Calculated properties

RPBE gives Al-site Zn at the symmetric tilt grain boundary with (112) boundary plane and [1-10] tilt axis in θ-CuAl2 (0.83 nm² per solute atom) (remark: not checked against measurements) a min E_seg vs. substitutional solute in bulk CuAl2 (E_seg < 0: segregation favored) of -0.27 eV.